Computed values

Crystal, Space group, Theory, Remark, Energy of mixing from GaP and GaSb in the P63mc structure [meV/atom]
Ga4SbP3, P63mc, r2SCAN+D3(BJ), doubtful: it includes the strain energy of another functional's geometry, 43.76
ordered GaSb₀.₅P₀.₅, Pmc2₁, vdW-DF2, -, 52.08
ordered GaSb₀.₈₇₅P₀.₁₂₅, P3m1, B3LYP, doubtful: it includes the strain energy of another functional's geometry, 27.12